DFT results

Y4O4TeSe in Cmmm was studied in DFT (PBEsol) (remark: doubtful), where its mean electron effective mass equals 2.34 electron masses.
Within rVV10, an ultrathin sheet of ordered InSe₀.₅S₀.₅ in R3m (2 layers) is found to have a mean electron effective mass of 0.18 electron masses.